With SevenNet-0+D3(BJ) (machine-learned potential), we obtain for PbSrZr2O6 (Cmmm) (remark: without LO-TO splitting) a maximum zone-center phonon frequency (no LO-TO splitting) of 751 cm⁻¹.